Within r²SCAN shifted to the HSE06 gap, BiNa2PmS4 [P2/m] is found to have a refractive index at long wavelengths of 2.54, an electronic permittivity of 6.46, a refractive index at 589 nm of 2.75, a birefringence at long wavelengths of 0.188, a birefringence at 589 nm of 0.257 and a Abbe number of 9.4.
Within r²SCAN, Nb2Ti3Zr2 [C2/m] is found to have a nearest neighbours (Ti–Nb) of 2.72 Å, a nearest neighbours (Ti–Ti) of 2.79 Å and a nearest neighbours (Zr–Nb) of 2.86 Å.
Co2NiSc3Sn3 [P-62m] was studied in r²SCAN, where its volume equals 17 Å³ per atom.
GePtS4 [C2/m] was studied in r²SCAN+rVV10, where its electrons per atom (filled shells, Pt 5d) equals 8.2, its band centre from the valence band top (filled shells, Pt 5d) equals -4.16 eV, its electrons per atom (filled shells, Ge 4s) equals 1.3, its band centre from the valence band top (filled shells, Ge 4s) equals -9.16 eV, its electrons per atom (filled shells, Ge 4p) equals 2.2 and its electrons per atom (filled shells, S 3p) equals 4.4.
Within r²SCAN, Pt2ZnZr [Pmmn] is found to have a computed band gap with spin-orbit coupling of 0.00 eV.
F8In2NpSr [Pmmm] was studied in r²SCAN shifted to the HSE06 gap, where its computed onset above band gap equals 0.35 eV, its onset of direct absorption at 10 per μm equals 4.24 eV, its direct absorption at 589 nm equals 0.071 per μm and its efficiency of an ideal solar cell 0.5 μm thick by direct absorption equals 13.3 %.
AlPtZr [Pnma] was studied in r²SCAN, where its reflectance (450 nm) equals 45 %, its reflectance (550 nm) equals 49 %, its reflectance (633 nm) equals 52 % and its reflectance (650 nm) equals 53 %.
AlRu2W [Fm-3m] was studied in r²SCAN, where its electrons per atom (filled shells, Ru 4d) equals 7.4, its band centre from the Fermi level (filled shells, Ru 4d) equals -3.86 eV, its electrons per atom (filled shells, W 5d) equals 4.7, its band centre from the Fermi level (filled shells, W 5d) equals -4.35 eV, its electrons per atom (filled shells, Al 3p) equals 2.2 and its band centre from the Fermi level (filled shells, Al 3p) equals -4.81 eV.
Within r²SCAN, AlSnTi2 [P4/mmm] is found to have a mean interband ε2 from 800 to 2500 nm of 35.
BiCs2PSr2 [P4mm] was studied in r²SCAN+rVV10, where its electrons per atom (filled shells, P 3p) equals 4.9 and its band centre from the valence band top (filled shells, P 3p) equals -0.65 eV.
Cl9Hg2Rb3Sr [P-3m1] was studied in r²SCAN+rVV10, where its mean Bader basin volume (Rb) equals 31.9 Å³, its mean Bader basin volume (Sr) equals 17.7 Å³, its mean Bader basin volume (Hg) equals 18.8 Å³ and its mean Bader basin volume (Cl) equals 34.3 Å³.
Within r²SCAN, CaGeO5Si [C2/c] is found to have a distance to the next valence band of 0.16 eV.
Within r²SCAN, PdSr4 [Pm-3m] is found to have a colour CIELAB (L*) of 83, a colour CIELAB (a*) of 4, a colour CIELAB (b*) of 15 and a colour CIELAB (C*) of 15.
La2NiPtSi4 [Amm2] was studied in r²SCAN, where its width of hyperbolic range equals 0.00 eV and its mean interband ε2 from 800 to 2500 nm equals 35.
Within r²SCAN+rVV10, Br4CsGaK2 [Cmcm] is found to have an electron mass (along a) of 0.93 m_e, an electron mass (along b) of 2.8 m_e and an electron mass (along c) of 4.0 m_e.
Within r²SCAN, Ga2In3Sn3 [P-1] is found to have a mean Bader basin volume (In) of 26.0 Å³, a mean Bader basin volume (Ga) of 20.3 Å³ and a mean Bader basin volume (Sn) of 28.9 Å³.